Task: estimate the PBE0-D3(BJ)//ωB97X-D3(BJ) result for the WCl₃ + F channel of gas-phase WFCl₃ dissociation (remark: not checked against measurements).
Answer: ΔE_diss(0 K) 4.99 eV

Q: What does ωB97M-V//ωB97X-D3(BJ) give for the SnF₃ + Cl channel of gas-phase SnF₃Cl dissociation (remark: not checked against measurements)?
A: The ΔE_diss(0 K) is 3.55 eV.

Task: estimate the ωB97M-V//ωB97X-D3(BJ) result for the gas-phase dissociation ZrCl3(OMe) → ZrCl3 + OCH3 (remark: not checked against measurements).
Answer: ΔE_diss(0 K) 4.94 eV

Task: estimate the B2GP-PLYP-D3(BJ)//ωB97X-D3(BJ) result for the ZnCl(OH₂) + Cl channel of gas-phase ZnCl₂(OH₂) dissociation (remark: not checked against measurements).
Answer: ΔE_diss(0 K) 4.51 eV

Task: estimate the B2GP-PLYP-D3(BJ)//ωB97X-D3(BJ) result for the ScCl₂ + F channel of gas-phase ScFCl₂ dissociation (remark: not checked against measurements).
Answer: ΔE_diss(0 K) 6.88 eV

Task: estimate the B2GP-PLYP-D3(BJ)//ωB97X-D3(BJ) result for the TaHCl + Cl channel of gas-phase TaHCl₂ dissociation (remark: not checked against measurements; a ground state's spin is unsure).
Answer: ΔE_diss(0 K) 5.33 eV

Task: estimate the B2GP-PLYP-D3(BJ)//ωB97X-D3(BJ) result for the SF₅ + F channel of gas-phase SF₆ dissociation (remark: not checked against measurements).
Answer: ΔE_diss(0 K) 4.24 eV

Q: What does B2GP-PLYP-D3(BJ)//ωB97X-D3(BJ) give for the gas-phase dissociation LuCl → Lu + Cl (remark: not checked against measurements; includes a large, rough spin-orbit shift; an atom's spin-orbit lowering may be too small)?
A: The ΔE_diss(0 K) is 5.72 eV.